Simulation summary

AlInO₃ (P6₃/mmc, no. 194)
functional: r²SCAN+rVV10
cell volume per atom: 11 Å^3/atom

Zr₅Sb₃As (P6₃/mcm, no. 193)
functional: PBEsol, Reuss's bound at 300 K
BR (300 K, PBEsol): 117.8 GPa

Li₃Ge (R3̄m, no. 166)
functional: r2SCAN
ΔHf: -0.3 eV per atom

Na5Co2Al3O10 (C2/m)
functional: r²SCAN+rVV10
ε(0): 8